TPSS run on TiS2, 2D form (remark: without LO-TO splitting) finished: ω_max(Γ) = 387 cm⁻¹
PET-OMat-S+D3(BJ) (machine-learned potential) run on 2H-SnS2 (P-3m1) finished: volume per atom = 22.6 Å³/atom
RPBE run on InPS4 (I-4) finished: harmonic average of the effective mass of holes over crystal directions = 0.975 m_0
DFT (PBEsol) run on HfZrO4 (P-4m2), -2% uniaxial strain along [001] finished: static relative permittivity = 45.5 [lab value: Hf0.5Zr0.5O2 (alloy): static permittivity = 61 (10 nm film, 1 kHz, zero bias, oxygen-deficient (0.1 s ozone dose), mixed orthorhombic/tetragonal, small-signal capacitance)]